compound	system	functional	remark	¹⁷O quadrupole coupling constant (C_Q) [MHz]
amorphous form of InGaZnO4	O atom (bonded to 1 Ga and 3 Zn; to 1 Ga and 2 Zn without the defect; 3.09 Å from the defect) at an O vacancy holding two H (charge 0; as two H on metals; the missing O was bonded to 2 Ga and 1 Zn; nearest metals Ga at 1.9 Å, Zn at 2.1 Å, Ga at 2.5 Å, Ga at 3.1 Å and Zn at 3.4 Å)	LAK on r2SCAN geometries	such values missed their lab check; a learned potential made the glass	3.18